DFT results

With r2SCAN+SOC, we obtain for orthorhombic Ag4NbPd10Ta (Cmmm) (remark: doubtful: it includes the strain energy of another functional's geometry) an energy of mixing from NbPd5Ag2 and TaPd5Ag2 in the I4/mmm structure of 0.043 meV/atom.
With DFT-LDA, we obtain for Mo substituting for Si in stannite Cu2ZnSiTe4 (I-42m) (1 in 5) (remark: doubtful: it includes the strain energy of another functional's geometry) a substitution energy of 1.79 eV.
With r2SCAN meta-GGA, we obtain for the (110) surface of SrCa2Al (P4mm) (5.4 Å film) (remark: doubtful) a density of states within about 0.2 eV of the Fermi level of 0.884 states/eV per atom.
With DFT (PBEsol), we obtain for a (010)-oriented monoclinic C2Sc2V surface (C2/c) (9.7 Å thick film) a density of states within about 0.2 eV of the Fermi level of 0.795 states/eV per atom.